{"formula": "diamond (C)", "case": "substitutional palladium dopant, charge 0, spin 1, about C3v symmetry, nucleus: C with 4 C at 1.51 to 1.56 Å and 1 Pd at 2.49 Å, 2.49 Å from the atom with the most spin, mean of 3 alike", "xc": "r2SCAN on HSE06 geometries", "remark": "in a test radical the isotropic part was over 25% off the all-electron value", "¹³C isotropic hyperfine parameter a_iso [MHz]": -6.66, "b(¹³C) (where A∥ = a + 2b) [MHz]": 0.41}
{"formula": "4H-SiC", "sg": "P63mc", "case": "vanadium incorporated on the silicon sublattice, 4H polytype, charge -1, spin 1, on the quasi-cubic site of Si, about C3v symmetry, nucleus: C with 3 Si at 1.85 Å and 1 V at 2.06 Å, 2.06 Å from the atom with the most spin", "xc": "HSE", "¹³C isotropic hyperfine parameter a_iso [MHz]": -13.6, "b(¹³C) (where A∥ = a + 2b) [MHz]": 0.62, "net unpaired spin inside the atomic Voronoi polyhedron [electrons]": 0.002, "PAW-sphere s spin population of the atom [electrons]": -0.004, "local p-channel spin population (PAW-sphere projection) [electrons]": -0.018}
{"formula": "alpha-quartz SiO2", "case": "carbon incorporated on the silicon sublattice adjacent to zirconium incorporated on the silicon sublattice, charge +1, spin 1/2, about C1 symmetry, nucleus: C with 3 O at 1.25 to 1.30 Å, part of the defect, 2.61 Å from the atom with the most spin", "xc": "r2SCAN on HSE06 geometries", "remark": "in a test radical the isotropic part was over 25% off the all-electron value", "¹³C isotropic hyperfine parameter a_iso [MHz]": -0.33, "b(¹³C) (where A∥ = a + 2b) [MHz]": 1.01}
{"formula": "alpha-Al2O3", "sg": "R-3c", "case": "carbon incorporated on the oxygen sublattice adjacent to magnesium incorporated on the aluminum sublattice, charge 0, spin 1/2, about C1 symmetry, nucleus: C with 1 O at 1.57 Å and 3 Al at 1.94 to 2.05 Å, part of the defect and with the most spin", "xc": "r2SCAN on HSE06 geometries", "remark": "in a test radical the isotropic part was over 25% off the all-electron value", "¹³C isotropic hyperfine parameter a_iso [MHz]": 130, "b(¹³C) (where A∥ = a + 2b) [MHz]": 75.2}